Be on Si's site next to P on C's site in 4H-SiC [P63mc] (4H polytype, charge 0, spin 1/2, on the hexagonal site of Si and the quasi-cubic site of C, about C1 symmetry, nucleus: C with 4 Si at 1.88 to 1.90 Å, 5.97 Å from the atom with the most spin) was studied in HSE, where its carbon-13 contact hyperfine coupling equals 10.8 MHz, its ¹³C anisotropic hyperfine parameter b (A∥ = a + 2b) equals 4.57 MHz, its site spin magnetisation (Voronoi-cell integration) equals 0.042 electrons, its PAW-sphere s spin population of the atom equals 0.002 electrons and its spin-up minus spin-down p occupation in the atom's PAW sphere equals 0.025 electrons.

Within PBEsol on HSE06 geometries, the magnesium-oxygen pair (MgC–OC) in cubic diamond (C) (charge +1, spin 3/2, about Cs symmetry, nucleus: C with 4 C at 1.52 to 1.55 Å, 4.74 Å from the atom with the most spin, mean of 4 alike) (remark: the ground state is unsure) is found to have a carbon-13 contact hyperfine coupling of 6.95 MHz, a ¹³C anisotropic hyperfine parameter b (A∥ = a + 2b) of 1.66 MHz and a site spin magnetisation (Voronoi-cell integration) of 0.036 electrons.